{"compound": "Ru2MoGa", "space_group": "Fm-3m", "method": "r²SCAN", "largest atomic moment [μB]": 0.58, "magnetisation [T]": 0.00, "size of the spin polarisation at Fermi level [%]": 0.00, "lead of parallel spins over the best other order [meV per magnetic atom]": -10}
{"compound": "Ti6Ga2C", "space_group": "P4/mmm", "method": "r²SCAN", "largest atomic moment [μB]": 0.71, "magnetisation [T]": 0.00, "size of the spin polarisation at Fermi level [%]": 0.00, "lead of parallel spins over the best other order [meV per magnetic atom]": -25}
{"compound": "Fe2WO6", "space_group": "P42/mnm", "method": "r2SCAN+U", "largest atomic moment [μB]": 3.99, "magnetisation [T]": 0.00, "lead of parallel spins over the best other order [meV per magnetic atom]": -96}
{"compound": "NdFeO3", "space_group": "Pnma", "measured": "ordered moment = 4.57 μB (for Fe, 43 K), saturation magnetisation = 0.00616 T (orthoferrite (perovskite), 298 K, weak net moment of canted antiferromagnet)", "method": "r2SCAN+U", "remark": "4f moments left out", "largest atomic moment [μB]": 3.93, "magnetisation [T]": 0.00, "lead of parallel spins over the best other order [meV per magnetic atom]": -228}
{"compound": "Sr2FeAlO6", "space_group": "P4/mmm", "method": "r2SCAN+U", "largest atomic moment [μB]": 3.17, "magnetisation [T]": 0.44, "size of the spin polarisation at Fermi level [%]": 43, "lead of parallel spins over the best other order [meV per magnetic atom]": 12}
{"compound": "TmMnSi", "space_group": "Pnma", "method": "r²SCAN", "remark": "4f moments left out", "largest atomic moment [μB]": 3.53, "magnetisation [T]": 0.00, "size of the spin polarisation at Fermi level [%]": 0.00, "lead of parallel spins over the best other order [meV per magnetic atom]": -130}
{"compound": "SmMnSi", "space_group": "P4/nmm", "method": "r²SCAN", "remark": "4f moments left out", "largest atomic moment [μB]": 3.69, "magnetisation [T]": 0.00, "size of the spin polarisation at Fermi level [%]": 0.00, "lead of parallel spins over the best other order [meV per magnetic atom]": -180}
{"compound": "NaLiFe2Sn4O12", "space_group": "C2", "method": "HSE06", "largest atomic moment [μB]": 4.03, "magnetisation [T]": 0.00, "lead of parallel spins over the best other order [meV per magnetic atom]": -5}
{"compound": "Y3Rh", "space_group": "Pnma", "method": "r²SCAN", "largest atomic moment [μB]": 0.05, "magnetisation [T]": 0.06, "size of the spin polarisation at Fermi level [%]": 5, "lead of parallel spins over the best other order [meV per magnetic atom]": 8}
{"compound": "La3Ni13B2", "space_group": "P6/mmm", "method": "r²SCAN", "remark": "the magnetic order is undecided", "largest atomic moment [μB]": 0.47, "magnetisation [T]": 0.00, "size of the spin polarisation at Fermi level [%]": 0.00, "lead of parallel spins over the best other order [meV per magnetic atom]": -3}
{"compound": "LaCo2GeN", "space_group": "Cmcm", "method": "r²SCAN", "largest atomic moment [μB]": 1.30, "magnetisation [T]": 0.00, "size of the spin polarisation at Fermi level [%]": 0.00, "lead of parallel spins over the best other order [meV per magnetic atom]": -19}
{"compound": "lithium nickel silicate (Li2NiSiO4)", "space_group": "Pmn21", "method": "r2SCAN+U", "largest atomic moment [μB]": 1.66, "magnetisation [T]": 0.00, "lead of parallel spins over the best other order [meV per magnetic atom]": -7}